We ran HSE06 with spin-orbit coupling on SrAgAs (P6₃/mmc, hexagonal) and found that its calculated bandgap is 0.29 eV.
We ran HSE06 on K₂VO(O₂)₂F (Pnma, orthorhombic) and found that its calculated bandgap is 4.45 eV.
When Mn₂OICl (I4mm, tetragonal) is calculated with r2SCAN, the calculated bandgap is 2.00 eV.
We ran HSE06 on GeBr₂ (Pmn2₁, orthorhombic) and found that its calculated bandgap is 2.43 eV.
We ran r2SCAN on LuZrRhZn (P4/nmm, tetragonal) and found that its calculated bandgap is 0.00 eV.
We ran PBEsol on U₃Pt₃Ga₈ (Immm, orthorhombic) and found that its calculated bandgap is 0.00 eV.
When BaZnSiS₄ (Ama2, orthorhombic) is calculated with HSE06, the calculated bandgap is 3.99 eV.
When HfIrPt₂ (Cmcm, orthorhombic) is calculated with r2SCAN, the calculated bandgap is 0.00 eV.
When B2 LuIr (Pm-3m, cubic) is calculated with PBE, the calculated bandgap is 0.00 eV.
We ran HSEsol on Cs₃SbS₃ (R3c, rhombohedral) and found that its calculated bandgap is 3.33 eV.
When LaOsAl₄Si₂ (P4/mmm, tetragonal) is calculated with PBE, the calculated bandgap is 0.00 eV.
When Pd2Sb (P4/nmm) (no spin) is calculated with r2SCAN, the calculated bandgap is 0.00 eV.